Compound & Symmetry & Method & Remark & Mixing energy relative to PbO and SrO in the Pbcm structure [meV/atom] \\
\hline
SrPbO$_2$ & Pmc2$_1$, no. 26 & SevenNet-l3i5 (machine-learned potential) & doubtful: it includes the strain energy of another functional's geometry & 20.57 \\